{"formula": "an As vacancy near the interface of Al2O3 on Ga-terminated GaAs(001)", "case": "1.7 Å into the GaAs from interface 1, the upper cation-terminated (001) face of GaAs against Al2O3, at a site bonded to 4 Ga", "xc": "TASK", "remark": "one site in one model; the defect moves or rebonds away from this site; includes a wider rearrangement of the stack; a lower state of another sort isn't counted; not converged with the cell's size; the same calculation in HSE06 missed its lab check", "Fermi level position above the GaAs VBM where the stable charge state changes between +1 and -1 [eV]": 0.80}
{"formula": "•As≡Ga3 dangling bond with an added F, near the interface of HfO₂ on GaAs(110)", "case": "interface 2: lower (110) face of GaAs abutting HfO₂, 1.1 Å into GaAs", "xc": "TASK", "remark": "one site in one model; a lower structure may be missing; the passivant doesn't stay bonded at the defect; the defect moves or rebonds away from this site; its depth differs with its charge; the same calculation in HSE06 missed its lab check", "Fermi level position above the GaAs VBM where the stable charge state changes between -1 and -2 [eV]": 0.28}